First-principles data

At the r²SCAN level, magnesium at the Σ11 (113)[1-10] symmetric tilt boundary of body-centered cubic Mo (A = 0.99 nm² per solute) (remark: not checked against measurements) shows a surface binding energy of the solute relative to a substitutional site in bulk Mo, negative for binding, at the most stable site on either fracture surface of -1.95 eV.